Calculated properties

Ti4HfRu [P4/mmm, tetragonal] by HSE → bulk modulus 139 GPa